Calculations on Mg2Cr2O7 in C2/m with r2SCAN+U shifted to the HSE06 gap yield a photon energy at which the direct absorption coefficient reaches 10 μm⁻¹ of 1.21 eV and an ideal solar conversion efficiency of a 0.5 micron thick PV cell without phonon-assisted absorption of 25.0 %.
With r2SCAN+U shifted to the HSE06 gap, we obtain for cubic CrTlFr2F6 in Fm-3m a photon energy at which the direct absorption coefficient reaches 10 μm⁻¹ of 6.60 eV, an absorption coefficient at 589 nm from direct transitions of 0.00 per μm and an ideal solar conversion efficiency of a 0.5 micron thick PV cell without phonon-assisted absorption of 0.0 %.
With r2SCAN shifted to the HSE06 gap, we obtain for LuHO in F-43m a photon energy at which the direct absorption coefficient reaches 10 μm⁻¹ of 5.60 eV, an absorption coefficient at 589 nm from direct transitions of 0.00 per μm and an ideal solar conversion efficiency of a 0.5 micron thick PV cell without phonon-assisted absorption of 0.0 %.
With r2SCAN+rVV10 shifted to the HSE06 gap, we obtain for rocksalt CsCl in Fm-3m a photon energy at which the direct absorption coefficient reaches 10 μm⁻¹ of 6.72 eV, an absorption coefficient at 589 nm from direct transitions of 0.00 per μm and an ideal solar conversion efficiency of a 0.5 micron thick PV cell without phonon-assisted absorption of 0.0 %.
With r2SCAN shifted to the HSE06 gap, we obtain for Ba2HoSbO6 in Fm-3m a photon energy at which the direct absorption coefficient reaches 10 μm⁻¹ of 6.75 eV, an absorption coefficient at 589 nm from direct transitions of 0.00 per μm and an ideal solar conversion efficiency of a 0.5 micron thick PV cell without phonon-assisted absorption of 0.0 %.
Calculations on cubic PbCsF3 in Pm-3m with r2SCAN shifted to the HSE06 gap yield a photon energy at which the direct absorption coefficient reaches 10 μm⁻¹ of 4.70 eV, an absorption coefficient at 589 nm from direct transitions of 0.00 per μm and an ideal solar conversion efficiency of a 0.5 micron thick PV cell without phonon-assisted absorption of 0.2 %.
Calculations on cubic BiLiFr2Br6 in Fm-3m with r2SCAN shifted to the HSE06 gap + spin-orbit coupling yield a photon energy at which the direct absorption coefficient reaches 10 μm⁻¹ of 3.25 eV, an absorption coefficient at 589 nm from direct transitions of 0.00 per μm and an ideal solar conversion efficiency of a 0.5 micron thick PV cell without phonon-assisted absorption of 3.2 %.
Calculations on cubic Pa4Na3CsO12 in Im-3 with r2SCAN shifted to the HSE06 gap + spin-orbit coupling yield a photon energy at which the direct absorption coefficient reaches 10 μm⁻¹ of 5.56 eV, an absorption coefficient at 589 nm from direct transitions of 0.00 per μm and an ideal solar conversion efficiency of a 0.5 micron thick PV cell without phonon-assisted absorption of 0.0 %.
Calculations on cubic InAgRb2F6 in Fm-3m with r2SCAN shifted to the HSE06 gap yield a photon energy at which the direct absorption coefficient reaches 10 μm⁻¹ of 6.80 eV, an absorption coefficient at 589 nm from direct transitions of 0.00 per μm and an ideal solar conversion efficiency of a 0.5 micron thick PV cell without phonon-assisted absorption of 0.0 %.
Calculations on KNpS2 in R-3m with r2SCAN+rVV10 shifted to the HSE06 gap yield a photon energy at which the direct absorption coefficient reaches 10 μm⁻¹ of 1.59 eV, an absorption coefficient at 589 nm from direct transitions of 25 per μm and an ideal solar conversion efficiency of a 0.5 micron thick PV cell without phonon-assisted absorption of 32.7 %.
Calculations on ZnAl2O4 spinel in Fd-3m with r2SCAN shifted to the HSE06 gap yield a photon energy at which the direct absorption coefficient reaches 10 μm⁻¹ of 6.66 eV, an absorption coefficient at 589 nm from direct transitions of 0.00 per μm and an ideal solar conversion efficiency of a 0.5 micron thick PV cell without phonon-assisted absorption of 0.0 %.
Calculations on cubic LuRbCs2F6 in Fm-3m with r2SCAN shifted to the HSE06 gap yield a photon energy at which the direct absorption coefficient reaches 10 μm⁻¹ of 10.19 eV, an absorption coefficient at 589 nm from direct transitions of 0.00 per μm and an ideal solar conversion efficiency of a 0.5 micron thick PV cell without phonon-assisted absorption of 0.0 %.
Calculations on monoclinic TcRb2CsCl8 in P2/m with r2SCAN+rVV10 shifted to the HSE06 gap yield a photon energy at which the direct absorption coefficient reaches 10 μm⁻¹ of 1.81 eV and an ideal solar conversion efficiency of a 0.5 micron thick PV cell without phonon-assisted absorption of 26.1 %.
Calculations on Ga3Na4Ge3O12I sodalite with r2SCAN shifted to the HSE06 gap yield a photon energy at which the direct absorption coefficient reaches 10 μm⁻¹ of 5.74 eV, an absorption coefficient at 589 nm from direct transitions of 0.00 per μm and an ideal solar conversion efficiency of a 0.5 micron thick PV cell without phonon-assisted absorption of 0.0 %.
Calculations on monoclinic OsTlNa2Br8 in P2/m with r2SCAN+rVV10 shifted to the HSE06 gap yield a photon energy at which the direct absorption coefficient reaches 10 μm⁻¹ of 1.63 eV and an ideal solar conversion efficiency of a 0.5 micron thick PV cell without phonon-assisted absorption of 25.5 %.
Calculations on cubic MnMg3Tl4F12 in Im-3m with r2SCAN+U shifted to the HSE06 gap yield a photon energy at which the direct absorption coefficient reaches 10 μm⁻¹ of 5.85 eV, an absorption coefficient at 589 nm from direct transitions of 0.00 per μm and an ideal solar conversion efficiency of a 0.5 micron thick PV cell without phonon-assisted absorption of 0.0 %.
Calculations on rhombohedral BiGdRa2O6 in R-3 with r2SCAN shifted to the HSE06 gap yield a photon energy at which the direct absorption coefficient reaches 10 μm⁻¹ of 4.18 eV, an absorption coefficient at 589 nm from direct transitions of 0.00 per μm and an ideal solar conversion efficiency of a 0.5 micron thick PV cell without phonon-assisted absorption of 0.2 %.
With r2SCAN+U shifted to the HSE06 gap, we obtain for cubic CeTlFr2F6 in Fm-3m a photon energy at which the direct absorption coefficient reaches 10 μm⁻¹ of 6.74 eV, an absorption coefficient at 589 nm from direct transitions of 0.00 per μm and an ideal solar conversion efficiency of a 0.5 micron thick PV cell without phonon-assisted absorption of 0.0 %.
With r2SCAN shifted to the HSE06 gap, we obtain for cubic ScRb3F6 in Fm-3m a photon energy at which the direct absorption coefficient reaches 10 μm⁻¹ of 9.41 eV, an absorption coefficient at 589 nm from direct transitions of 0.00 per μm and an ideal solar conversion efficiency of a 0.5 micron thick PV cell without phonon-assisted absorption of 0.0 %.
With r2SCAN shifted to the HSE06 gap, we obtain for Ba2SrMoO6 in Fm-3m a photon energy at which the direct absorption coefficient reaches 10 μm⁻¹ of 4.13 eV, an absorption coefficient at 589 nm from direct transitions of 0.00 per μm and an ideal solar conversion efficiency of a 0.5 micron thick PV cell without phonon-assisted absorption of 0.3 %.
With r2SCAN shifted to the HSE06 gap + spin-orbit coupling, we obtain for cubic NpBa2NaO6 in Fm-3m a photon energy at which the direct absorption coefficient reaches 10 μm⁻¹ of 4.84 eV, an absorption coefficient at 589 nm from direct transitions of 0.00 per μm and an ideal solar conversion efficiency of a 0.5 micron thick PV cell without phonon-assisted absorption of 4.6 %.
Calculations on cubic AlBaRbH6 in F-43m with r2SCAN shifted to the HSE06 gap yield a photon energy at which the direct absorption coefficient reaches 10 μm⁻¹ of 5.07 eV, an absorption coefficient at 589 nm from direct transitions of 0.00 per μm and an ideal solar conversion efficiency of a 0.5 micron thick PV cell without phonon-assisted absorption of 0.0 %.
Calculations on cubic ZrURb2O6 in Fm-3m with r2SCAN shifted to the HSE06 gap + spin-orbit coupling yield a photon energy at which the direct absorption coefficient reaches 10 μm⁻¹ of 4.35 eV, an absorption coefficient at 589 nm from direct transitions of 0.00 per μm and an ideal solar conversion efficiency of a 0.5 micron thick PV cell without phonon-assisted absorption of 1.0 %.
With r2SCAN shifted to the HSE06 gap, we obtain for cubic TaKO3 in Pm-3m a photon energy at which the direct absorption coefficient reaches 10 μm⁻¹ of 4.46 eV, an absorption coefficient at 589 nm from direct transitions of 0.00 per μm and an ideal solar conversion efficiency of a 0.5 micron thick PV cell without phonon-assisted absorption of 0.0 %.